Calculated properties

| Crystal | Space group | System | Method | Remark | Result |
|---|---|---|---|---|---|
| rhombohedral Al₄C₃ | - | carbon vacancy defect (Vac_C), 6c site (0, 0, 0.22), most favorable growth conditions for this defect | r2SCAN with HSE06 band edges | further charges may be stable | formation energy with Fermi level at valence band top (charge +2) -0.51 eV; formation energy with Fermi level at valence band top (charge +1) 1.06 eV; formation energy with Fermi level at valence band top (charge 0) 3.02 eV; formation energy with Fermi level at valence band top (charge -1) 5.34 eV; formation energy with Fermi level at valence band top (charge -2) 8.06 eV |
| AgGaSeS(011) surface | I2₁2₁2₁ | Ag termination above Se, from the bulk band edges | DFT (r2SCAN) | - | ionization energy 5.60 eV |
| Lu₃ScO₆ | R3̄ | neutral lutetium vacancy defect (Vac_Lu), Lu-rich chemical potentials | DFT (r2SCAN) | - | unrelaxed formation energy 15.41 eV; change of net moment 1 μB |
| SrFe2As2 | I4/mmm | (101) surface, ending in half a plane of Sr over Fe | DFT (r2SCAN) | - | moment within spheres of topmost atoms (Fe) 2.78 μB |
| frankdicksonite (BaF₂) | - | hydrogen in an interstitial position (Hᵢ) | r2SCAN with HSE06 band edges | - | zero phonon line (hole capture at charge -1) 5.22 eV; relaxation energy (hole capture at charge -1) 1.59 eV; mean phonon energy (hole capture at charge -1) 31 meV; lower bound on the Huang Rhys factor (hole capture at charge -1) 51.4; classical barrier to nonradiative capture (hole capture at charge -1) 2.06 eV; emission peak if radiative (hole capture at charge -1) 3.62 eV |
| 2H-SnS2 | P-3m1 | Nb on Sn's site | r2SCAN+rVV10 with HSE06 band edges | - | zero phonon line (hole capture at charge 0) 1.37 eV; relaxation energy (hole capture at charge 0) 0.29 eV; mean phonon energy (hole capture at charge 0) 25 meV; lower bound on the Huang Rhys factor (hole capture at charge 0) 11.9; classical barrier to nonradiative capture (hole capture at charge 0) 1.00 eV; emission peak if radiative (hole capture at charge 0) 1.08 eV |
| Ga₃AlO₆ | P1̄ | silicon dopant on an aluminum site (Si_Al) | r2SCAN with HSE06 band edges | - | transition level above valence band (+1/0) 4.59 eV; transition level below conduction band (+1/0) 0.04 eV |
| CaTe2 | Pa-3 | interstitial H | r2SCAN+rVV10 with HSE06 band edges | further charges may be stable | zero phonon line (electron capture at charge +1) 1.42 eV; relaxation energy (electron capture at charge +1) 0.93 eV |
| bixbyite In₂O₃ | Ia3̄ | fluorine–zinc defect pair (Fᵢ–Zn_In) | hybrid DFT (HSE06) | Zn_In–F_i(+1) can rearrange into a lower defect; Zn_In–F_i(0) can rearrange into a lower defect; the host may rearrange around Zn_In–F_i(0); Zn_In–F_i can rearrange into a lower defect | transition level above valence band (+1/0) 0.35 eV; transition level below conduction band (+1/0) 2.25 eV |
| Cu2HgSnTe2Se2 | C2 | La on Hg's site, in the growth that favours it most | r2SCAN+rVV10 with HSE06 band edges | - | formation energy with Fermi level at valence band top (charge +1) 1.54 eV; formation energy with Fermi level at valence band top (charge 0) 1.91 eV |
| Zn₂BeO₃(110) surface | Imm2 | a half-occupied layer of O termination above Zn, from the bulk band edges | hybrid DFT (HSE06) | - | electron affinity 3.02 eV |
| C₈H₁₆FeN₄Na₂O₄S₂ | P2₁/c | - | r2SCAN+rVV10 | - | exfoliation energy 25.4 meV/Å²; exfoliation energy 39 meV/atom; layer ionisation energy 4.86 eV; layer electron affinity 1.49 eV |
| SnTa₂O₆ | C2/c | fluorine dopant on an oxygen site (F_O), on the 8f position with (x, y, z) = (0.07, 0.08, 0.59) | r2SCAN with HSE06 band edges | further charges may be stable | emission width at 300 K (hole capture at charge 0) 0.58 eV |
| AgIn₂SbTe₂ | Cmc2₁ | oxygen dopant on an antimony site (O_Sb), optimal growth conditions for forming the defect | r2SCAN+rVV10 with HSE06 band edges | further charges may be stable | formation energy with Fermi level in mid gap 1.66 eV |
| Be₂SnGeAs₄ | I4̄ | aluminum dopant on a germanium site (Al_Ge) | hybrid DFT (HSE06) | - | transition level above valence band (0/-1) 0.03 eV; transition level below conduction band (0/-1) 1.28 eV |
| Fe₃Co(110) surface | Cmcm | 2 Fe termination above FeCo | DFT (r2SCAN) | - | moment within spheres of topmost atoms (Fe) 3.04 μB; moment within spheres of topmost atoms (Co) 1.94 μB |
| AgPH₂Se₂ | C2/m | - | r2SCAN+rVV10 | - | exfoliation energy 19.2 meV/Å²; exfoliation energy 60 meV/atom; layer ionisation energy 4.90 eV; layer electron affinity 2.58 eV |
| cubic Y₂O₃ | Ia3̄ | zirconium–fluorine defect pair (Zr_Y–F_O) | hybrid DFT (HSE06) | - | binding energy (positive if they attract) (F_O(+1) + Zr_Y(+1) → F_O–Zr_Y(+2)) -0.40 eV; binding energy (positive if they attract) (F_O(0) + Zr_Y(+1) → F_O–Zr_Y(+1)) 0.15 eV; binding energy (positive if they attract) (F_O(-1) + Zr_Y(+1) → F_O–Zr_Y(0)) 0.52 eV; binding energy (positive if they attract) (F_O(-1) + Zr_Y(0) → F_O–Zr_Y(-1)) 0.37 eV; binding energy (positive if they attract) (F_O(-1) + Zr_Y(-1) → F_O–Zr_Y(-2)) 0.15 eV |
| BaGe₂Br₆ | C2/m | - | hybrid DFT (HSE06) | - | theoretical layer band gap 3.01 eV |
| Al₁₀Ge₂O₁₉ | Cmc2₁ | neutral oxygen vacancy defect (Vac_O), 4a site (0, 0.1, 0.76), O-rich conditions | DFT (r2SCAN) | - | defect formation energy 3.51 eV |
| Ca₂NiN₂ | I4/mmm | - | DFT (r2SCAN) | - | net moment 0.00 μB/atom |
| thortveitite-type Ca₂As₂O₇(001) surface | C2/m | a half-occupied layer of Ca termination above 2 O | DFT (r2SCAN) | - | filled surface states above valence top 0.64 eV; tensile surface stress averaged over directions -0.2 N/m |
| Y2ZnS4 | Pnma | Y on Zn's site, in the growth that favours it most | r2SCAN with HSE06 band edges | - | formation energy with Fermi level in mid gap 0.60 eV |
| Ti₄NiPd(001) surface | P4/mmm | Pd termination above Ti | DFT (r2SCAN) | - | work function 4.66 eV |